DFT results

We ran DD-r²SCAN on a Co-for-Zr substitution (Co_Zr) in m-ZrO2 (spin-polarized, total moment 5 μB at charge state 0 and 4 μB at charge state -1) and found that its acceptor ionization energy (0/-) is 1.34 eV and its E_CBM - E(0/-) is 4.67 eV.
We ran r2SCAN on an O atom (neighbours Ga at 1.83 Å (which has 3 O), Zn at 1.93 Å (4 O), Ga at 1.95 Å (6 O); 2.91 Å from the defect) at an O vacancy holding one H (charge 0; as H on metal; the missing O was bonded to 3 Ga; nearest metals Ga at 1.9 Å, Ga at 1.9 Å, Ga at 2.0 Å, Ga at 3.6 Å and Zn at 3.7 Å) in amorphous GaZnO_x (Ga/Zn = 5/1) (remark: not checked against measurements; a learned potential made the glass; this form is never the stable one in HSE06) and found that its isotropic ¹⁷O hyperfine constant a_iso is -107 MHz, its ¹⁷O hyperfine principal value (smallest in magnitude) is -82.0 MHz, its principal value of A(¹⁷O) with the second-largest magnitude is -82.0 MHz and its largest-magnitude principal value of the ¹⁷O hyperfine tensor is -158 MHz.
When V_O near the a-HfO2/a-InGaZn4O7 interface (mixed Ga/In/Zn coordination (1/1/2), 6.6 Å inside a-InGaZn4O7 from interface 2) is calculated with HSE06 (remark: one site in one model; a metastable level; the glass itself may hold the carrier; this method missed its lab check), the thermodynamic transition level ε(+1/0) relative to the valence band maximum of amorphous InGaZn4O7 is 1.97 eV, the thermodynamic transition level (+1/0), energy below the conduction band minimum of amorphous InGaZn4O7 is 0.50 eV, the thermodynamic transition level ε(+1/0) relative to the valence band maximum of amorphous HfO2 is 2.01 eV and the thermodynamic transition level (+1/0), energy below the conduction band minimum of amorphous HfO2 is 3.54 eV.
We ran HSE06 on a substitutional Ta impurity (Ta_Ge) in diamond-cubic Ge (net charge: -1, number of unpaired electrons: 2) (remark: from a small supercell, whose images affect the defect strongly) and found that its Ta self-force constant (same in all directions) is 15.6 eV/Å².
We ran PW6B95-D3(BJ)//ωB97X-D3(BJ) on an intermediate of the gas-phase abstraction MoO2I2 + CH3 → MoO2I + CH3I (doublet, with both the old and the new bonds) (remark: not checked against measurements) and found that its enthalpy at 298 K with respect to the infinitely separated reactants is -43.2 kJ mol⁻¹.
When Ta on Ru's site at the intrinsic stacking fault on (111) in Ru (space group Fm-3m) is calculated with r²SCAN (VASP), the tantalum Bader net charge at the nearest site to the fault plane is 1.4 e, the closest tantalum–ruthenium contact at the position nearest the plane of the fault is 2.659 Å, the Ta off-site displacement (site nearest the fault plane) is 0.02 Å, the Bader charge of Ta far from the fault is 1.4 e, the distance from Ta to its nearest Ru neighbor in the bulk-like region far from the fault is 2.713 Å and the off-site shift Δr(Ta) at a site remote from the fault is 0.00 Å.
We ran r2SCAN on the recoil ejection of Cl from the surface of β-Si3N4(0001) with 6.0 NH2 and 6.0 NH per nm², then modified (added HCl: 0.7 per nm²) (kick along the outward normal to the Cl atom, which has no covalent bonds to the surface and is outermost, 1.50 nm² cell at 0 K) (remark: not checked against measurements; it's an ion on the surface but leaves neutral, so this includes moving an electron) and found that its energy cost of removing a neutral chlorine atom with all atomic positions fixed is 5.46 eV.
We ran r2SCAN on an O atom (bonded to 2 In and 2 Zn; to 1 In and 3 Zn without the defect; 2.83 Å from the defect) at interstitial H (charge -1; as a hydroxyl; nearest metals Zn at 2.3 Å, Zn at 2.4 Å, Zn at 2.5 Å, In at 2.5 Å and Zn at 2.7 Å) in amorphous In-Ga-Zn-O (In:Ga:Zn = 2:1:3) (remark: such values missed their lab check; a learned potential made the glass; it may ionize in a larger cell; metals trap two of the electrons, and in HSE06 such forms are almost never as stable as charge +1; includes a lasting rearrangement of the glass) and found that its ¹⁷O quadrupolar coupling constant C_Q is -2.62 MHz and its electric field gradient asymmetry parameter is 0.87.
When the gas-phase ion-pair formation e⁻ + HfMe → Hf⁺ + CH3⁻ + e⁻ is calculated with r²SCAN-D4//ωB97X-D3(BJ) (remark: not checked against measurements; an atom's spin-orbit lowering may be too small), the 0 K thermochemical limit for the reaction is 9.57 eV.
When gaseous AlMe(OH)2 is calculated with PBE0-D3(BJ), the total dipole moment is 1.44 D, the HOMO energy, E_HOMO is -8.46 eV, the calculated E_LUMO − E_HOMO is 7.77 eV, the zero-point energy (ZPE) is 165.8 kJ mol⁻¹, the absolute entropy at 298 K (standard state) is 332 J/(mol K) and the strongest IR band position (harmonic) is 914 1/cm.
When gaseous MoCp(CO)2(NO) (name: dicarbonyl(cyclopentadienyl)(nitrosyl)molybdenum) is calculated with ωB97M-V//ωB97X-D3(BJ), the energy change of the cation on relaxation from the neutral geometry is -0.33 eV and the anion energy change on optimisation from the neutral molecule's geometry is -0.60 eV.
When the rupture of the silicon-silicon dimer bond of Si(OH)-Si by the aqueous HF2⁻ anion in a model silicon cluster (a nine-atom cage taken from Si(100) and passivated with hydrogen) (plus 3 explicit H2O, etchant conc. 1 M, proceeding associatively) is calculated with PBE0-D3(BJ)/SMD//B3LYP-D4 (remark: this method missed its lab check), the free energy of the pre-reaction complex with respect to the isolated reactants at 25 °C is 13.6 kJ mol⁻¹, the free energy of TS1 with respect to the isolated reactants at 25 °C (Si–F formation with 2 H transfers) is 55.8 kJ mol⁻¹, the Gibbs free energy at 25 °C of adduct intermediate Int1 referenced to the infinitely separated reactants is 40.3 kJ mol⁻¹, the ΔG(TS2, Si–Si cleavage) vs. separated reactants at 25 °C is 47.9 kJ mol⁻¹, the G(INT2) − G(separated reactants) at 25 °C (bond broken, new group on the center) is 35.0 kJ mol⁻¹ and the Gibbs free energy change at 25 °C from the isolated reactants to the third transition state (transfer of hydrogen) is 43.3 kJ mol⁻¹.
When the reaction Hf(MeCp)2Me(OMe) → Hf(MeCp)2Me* + OMe* (Hf(MeCp)2Me(OMe) = methoxo(methyl)bis(methylcyclopentadienyl)hafnium) on clean TiN(100) (1.16 nm² supercell) is calculated with RPBE//r²SCAN+rVV10 (remark: not checked against measurements), the ΔE_r for forming the adsorbed products from the non-interacting reactants, with the surface annealed is 1.74 eV.
We ran rev-vdW-DF2 on an ordered monolayer of the thiol C18H38S (R-SH → RS* + ½ H2, R = octadecyl) on bare (111)-oriented silver surface (areal density 5.56 nm⁻², 2-molecule supercell) (remark: without the metal adatoms that real thiolates bind) and found that its gauche defect count of the molecular tails is 0 per cell, its avg. no. of bonds to substrate is 2.5 per molecule and its average length of the bonds between the molecule's sulfur and surface silver is 2.55 Å.
When the Cu-N pair (Cu_Zn–N_O) in wurtzite ZnO (charge 0, spin 1, about C1 symmetry, nucleus: Cu with 1 N at 1.82 Å and 3 O at 1.98 to 2.02 Å, part of the defect and with the most spin) is calculated with HSE06 (remark: transition-metal guests' couplings missed their lab check; much of the isotropic part may be the PAW potential's error; the orbital term is left out, and may be large), the smallest-magnitude principal value of the ⁶³Cu hyperfine tensor is 184 MHz, the ⁶³Cu principal hyperfine coupling constant (intermediate in magnitude) is -239 MHz, the largest-magnitude principal value of the ⁶³Cu hyperfine tensor is -245 MHz and the core-polarization contribution to the isotropic hyperfine coupling constant of ⁶³Cu is -112 MHz.
We ran B2GP-PLYP-D3(BJ)//ωB97X-D3(BJ) on the gas-phase dissociation PbOF → PbO + F (remark: not checked against measurements) and found that its bond dissociation energy at 0 K is 2.51 eV.
When Sn–O bond cleavage in Sn(OH)3-OSn(OH)3 (a cluster model of SnO2) by HF in aqueous solution (1 further explicit water, etchant at 1 mol/L, a path on which the metal first binds the new group) is calculated with LC-ωPBE-D3(BJ)/SMD//B3LYP-D4 (remark: this method missed its lab check; the change with temperature is unreliable; the metal has fewer neighbors than in many solids, so may react far more easily than its film; the metal may hold too few waters; ωB97M-V's barriers on metals are below measured ones; forms with a further bridge, which can be much lower, were left out), the base-10 logarithm of the per-bond Eyring rate in s⁻¹ at 80 °C and an etchant concentration of 1 mol L⁻¹ is 4.7.
When solid Si3NH9 (SMILES [SiH3]N([SiH3])[SiH3]) (molecular crystal, space group P-1, 2 formula units per primitive cell) is calculated with r²SCAN+rVV10//rev-vdW-DF2 (remark: the same calculation in rev-vdW-DF2 missed its lab check on differences between like compounds), the ΔE_sub (static, no vibrations) is 55.8 kJ mol⁻¹ and the subl. enthalpy (298 K) is 50.4 kJ mol⁻¹.
When an O-site vacancy (V_O) in ferroelectric orthorhombic HfO2 (charge +1, spin 1/2, on the O site with 3 Hf at a mean 2.10 Å, about C1 symmetry, nucleus: Hf with 7 O at 2.04 to 2.26 Å, 6.47 Å from the atom with the most spin) is calculated with HSE06 (remark: hardly checked against measurements for such a metal; the electron may be partly the host's own; the orbital term is left out, and may be large; the isotropic part lacks core polarization), the smallest-magnitude principal value of the ¹⁷⁷Hf hyperfine tensor is 14.6 MHz, the hafnium-177 hyperfine interaction tensor eigenvalue with the middle absolute value is 15.0 MHz and the ¹⁷⁷Hf A-tensor eigenvalue of largest magnitude is 16.3 MHz.
When the etch step CH3Cl(g) → CH3 (on 1 O) + Cl (on 1 Ti) (CH3Cl breaking its C-Cl bond) on adsorbate-free anatase TiO2(001) (1.28 nm² surface cell) is calculated with rev-vdW-DF2//r²SCAN+rVV10 (remark: not checked against measurements), the pre-reaction adsorption energy, negative for a bound state is -0.51 eV and the reaction energy from the separated reactants to the product is -1.27 eV.
When BF2 adsorbed on Ir(111) is calculated with rev-vdW-DF2, the minimum adsorbate–surface B–Ir distance is 2.07 Å and the internal F-B bond length of the adsorbate is 1.34 Å.
We ran scalar-relativistic MP2 on an isolated pair of neutral Ar and Co atoms (lowest electronic state found, relative to the separate atoms) (remark: not checked against measurements; far from CCSD(T), as second order isn't enough) and found that its E_int at R = 1.3 Å is 16.58 eV.
We ran HSE06 (partly with r²SCAN force constants) + T-matrix and Boltzmann transport on Hf on C's site in 4H-SiC (space group P63mc) (4H polytype, hexagonal (h) C site, charge +2, Hf relaxed off the site, like an interstitial beside a vacancy, no free-carrier scattering, 1e20 defects/cm³, averaged over directions) (remark: the same calculation in r2SCAN missed its lab check on dopants that give free carriers; from a small supercell, whose images affect the defect strongly) and found that its lattice thermal conductivity at room temperature with defect scattering from the mass difference only is 140 W m⁻¹ K⁻¹.
When P42/nmc-phase Hf0.5Zr0.5O2 with 12.5% Gd and 6.25% Ce cation substitution, compensated by vacancies on 3.12% of the O sites (fully relaxed Hf13Zr13Gd4Ce2O62 supercell, one special quasi-random structure) is calculated with r²SCAN+rVV10 (remark: the tetragonal cell is distorted, and is tetragonal only on average; nearer to cubic than to tetragonal), the density is 8.190 g/cm3 and the effective polar phonon frequency is 266 1/cm.